Simulation summary

C$_2$H$_4$ at the mono-H-terminated Si(110) surface, one H per topmost Si, coverage 0.80 per nm², reacted: C2H5 (with H from the surface, on Si) | rev-vdW-DF2//r2SCAN+rVV10 (remark: not checked against measurements; other products may be lower) | ΔE$_{ads}$, reactive, from the gas phase (exothermic < 0) -1.45 eV
acetone adsorbed on amorphous SiO2 with 4.1 Si-CH3 per nm², coverage 0.69 per nm², reacted: C4H9O (with CH3 from the surface, on Si) | ωB97M-V//r2SCAN+rVV10 (remark: not checked against measurements; one small patch, and a learned potential made the glass; other products may be lower) | ΔE$_{ads}$, reactive, from the gas phase (exothermic < 0) -1.68 eV
NF3 adsorbed on bare bixbyite In2O3(111), coverage 0.56 per nm², reacted: split into NO (with O from the surface, on O) and 3 × F (on In), 3 F-N bonds opened | ωB97M-V//r2SCAN+rVV10 (remark: not checked against measurements; other products may be lower) | ΔE$_{ads}$, reactive, from the gas phase (exothermic < 0) -6.53 eV
MoCl$_5$ on Mo(110) precovered with 0.5 ML O in threefold hollow sites, (2×1) cell, coverage 0.89 per nm², reacted: split into MoCl4 (on Mo and O) and Cl (on Mo), 1 Mo-Cl bond opened | vdW-DF2 (remark: not checked against measurements; other products may be lower) | ΔE$_{ads}$, reactive, from the gas phase (exothermic < 0) -2.90 eV
TaBr$_5$-adsorbed hydroxylated α-Al$_2$O$_3$ (0001) surface, 15.3 bridging OH groups/nm², coverage 0.73 per nm², reacted: TaOHBr5 (with OH from the surface, unbound) | r2SCAN+rVV10 (remark: not checked against measurements; other products may be lower) | ΔE$_{ads}$, reactive, from the gas phase (exothermic < 0) -1.33 eV
NF$_3$/C54-TiSi$_2$(001) adsorption system with a bare substrate, coverage 0.64 per nm², reacted: split into N (on Si and Ti), F (on Si) and 2 × F (on Ti), 3 F-N bonds opened | r2SCAN+rVV10 (remark: not checked against measurements; the thin slab distorts; the surface is metastable, as it has a lower form; other products may be lower) | ΔE$_{ads}$, reactive, from the gas phase (exothermic < 0) -13.49 eV
H$_2$O adsorbate on a bare m-HfO$_2$($\bar{1}$11) slab, coverage 0.76 per nm², reacted: split into OH (on Hf) and H (on O), 1 O-H bond opened | RPBE-D3//r2SCAN+rVV10 (remark: other products may be lower) | ΔE$_{ads}$, reactive, from the gas phase (exothermic < 0) -1.28 eV
ZnMe2 adsorbed on bare wurtzite ZnO(10-10), coverage 0.75 per nm², reacted: split into ZnCH3 (on O) and CH3 (on Zn), 1 Zn-C bond opened | rev-vdW-DF2//r2SCAN+rVV10 (remark: not checked against measurements; other products may be lower) | ΔE$_{ads}$, reactive, from the gas phase (exothermic < 0) -1.22 eV
clean beta-phase Ga$_2$O$_3$(010) substrate after H$_2$S adsorption, coverage 0.73 per nm², reacted: split into SH (on Ga) and H (on O), 1 S-H bond opened | r2SCAN+rVV10 (remark: not checked against measurements; the surface is metastable, as it has a lower form; other products may be lower) | ΔE$_{ads}$, reactive, from the gas phase (exothermic < 0) -2.76 eV
ZrCl$_4$ + bare rutile TiO$_2$(110) system, coverage 0.87 per nm², reacted: split into ZrCl3 (on O and Ti) and Cl (on Ti), 1 Zr-Cl bond opened | HSE06-D3//r2SCAN+rVV10 (remark: not checked against measurements; depends on the slab's thickness; other products may be lower) | ΔE$_{ads}$, reactive, from the gas phase (exothermic < 0) -3.46 eV
Cl$_2$ on clean W(110), coverage 0.88 per nm², reacted: split into 2 × Cl (on W), 1 Cl-Cl bond opened | rev-vdW-DF2 (remark: the same calculation in r2SCAN+rVV10 missed its lab check) | ΔE$_{ads}$, reactive, from the gas phase (exothermic < 0) -5.70 eV
GaEt3 adsorbed on bare Pt(111), coverage 0.94 per nm², reacted: split into GaC2H5 (on Pt) and 2 × C2H5 (on Pt), 2 Ga-C bonds opened | rev-vdW-DF2 (remark: the same calculation in r2SCAN+rVV10 missed its lab check; other products may be lower) | ΔE$_{ads}$, reactive, from the gas phase (exothermic < 0) -3.98 eV
SiHMe3 adsorbed on bare cubic TaN(100), distorted, coverage 0.65 per nm², reacted: split into SiC3H9 (on N) and H (on Ta), 1 Si-H bond opened | vdW-DF2 (remark: the same calculation in r2SCAN+rVV10 missed its lab check; the thin slab distorts; the surface is metastable, as it has a lower form; other products may be lower) | ΔE$_{ads}$, reactive, from the gas phase (exothermic < 0) -0.90 eV
Hf(NEtMe)4 adsorbed on hydroxylated bixbyite Y2O3(111), with 3.1 bridging OH per nm², coverage 0.52 per nm², reacted: HfC12H33N4 (with H from the surface, on O and Y) | HSE06-D3//r2SCAN+rVV10 (remark: not checked against measurements; other products may be lower) | ΔE$_{ads}$, reactive, from the gas phase (exothermic < 0) -2.58 eV
ClF$_3$ on the clean Ti-terminated TiN(111) surface, coverage 1.08 per nm², reacted: split into Cl (on Ti) and 3 × F (on Ti), 3 Cl-F bonds opened | vdW-DF2 (remark: the same calculation in r2SCAN+rVV10 missed its lab check) | ΔE$_{ads}$, reactive, from the gas phase (exothermic < 0) -18.51 eV
SiMe3Cl adsorbed on Ge(100)-(2×1), with one OH and one H on each dimer, and every OH on the same side of the row, coverage 0.78 per nm², reacted: split into SiC3H9 (on O) and Cl (unbound), 1 Si-Cl bond opened | ωB97M-V//r2SCAN+rVV10 (remark: not checked against measurements; other products may be lower) | ΔE$_{ads}$, reactive, from the gas phase (exothermic < 0) -0.98 eV
SiCl$_4$ on GaN(10$\bar{1}$0) where each outermost Ga holds one NH$_2$ and each outermost N holds one H, coverage 1.01 per nm², reacted: split into SiNH2Cl3 (with NH2 from the surface, unbound) and Cl (on Ga), 1 Si-Cl bond opened | rev-vdW-DF2//r2SCAN+rVV10 (remark: not checked against measurements; other products may be lower) | ΔE$_{ads}$, reactive, from the gas phase (exothermic < 0) -1.36 eV
AlCl₃ adsorbate on a bare m-ZrO₂(001) slab, coverage 0.93 per nm², reacted: split into AlCl2 (on O and Zr) and Cl (on Zr), 1 Al-Cl bond opened | ωB97M-V//r2SCAN+rVV10 (remark: not checked against measurements; counts from the monomer, though the vapour can be largely dimers; the surface is metastable, as it has a lower form; other products may be lower) | ΔE$_{ads}$, reactive, from the gas phase (exothermic < 0) -5.17 eV
MoCl5 adsorbed on bare Co(0001), coverage 1.19 per nm², reacted: split into MoCl4 (on Co) and Cl (on Co), 1 Mo-Cl bond opened | vdW-DF2 (remark: the same calculation in r2SCAN+rVV10 missed its lab check; other products may be lower) | ΔE$_{ads}$, reactive, from the gas phase (exothermic < 0) -3.18 eV
Si$_2$Cl$_6$ over Ir(111) partly covered by a (2×2) O adlayer of one-quarter monolayer in fcc threefold hollows, coverage 0.98 per nm², reacted: split into SiCl2 (on Ir and O), SiOCl3 (with O from the surface, on Ir) and Cl (on Ir), 1 Si-Si and 1 Si-Cl bonds opened | vdW-DF2 (remark: not checked against measurements; other products may be lower) | ΔE$_{ads}$, reactive, from the gas phase (exothermic < 0) -3.59 eV
SiH4 adsorbed on bare NiSi(010), in the setting Pnma, whose b is the shortest axis, coverage 0.89 per nm², reacted: split into SiH3 (on Ni and Si) and H (on Si), 1 Si-H bond opened | r2SCAN+rVV10 (remark: not checked against measurements; the thin slab distorts; the surface is metastable, as it has a lower form; other products may be lower) | ΔE$_{ads}$, reactive, from the gas phase (exothermic < 0) -1.75 eV
ClF3 adsorbed on Si0.5Ge0.5(100)-(2×1), with one H on each dimer atom, coverage 0.82 per nm², reacted: split into Cl (on Si) and 3 × F (on Si), 3 Cl-F bonds opened | ωB97M-V//r2SCAN+rVV10 (remark: not checked against measurements; one random arrangement of the alloy; other products may be lower) | ΔE$_{ads}$, reactive, from the gas phase (exothermic < 0) -10.65 eV
ZrCl$_4$ + bare rutile SnO$_2$(110) system, coverage 0.78 per nm², reacted: split into ZrCl3 (on O and Sn) and Cl (on Sn), 1 Zr-Cl bond opened | r2SCAN+rVV10 (remark: not checked against measurements; depends on the slab's thickness; other products may be lower) | ΔE$_{ads}$, reactive, from the gas phase (exothermic < 0) -4.21 eV
MeOH adsorbed on amorphous InGaZnO4 with 6.9 OH per nm², coverage 0.86 per nm², reacted: split into CH3O (on Ga) and H (on O), 1 O-H bond opened | rev-vdW-DF2//r2SCAN+rVV10 (remark: not checked against measurements; one small patch, and a learned potential made the glass; the surface is metastable, as it has a lower form; other products may be lower) | ΔE$_{ads}$, reactive, from the gas phase (exothermic < 0) -1.11 eV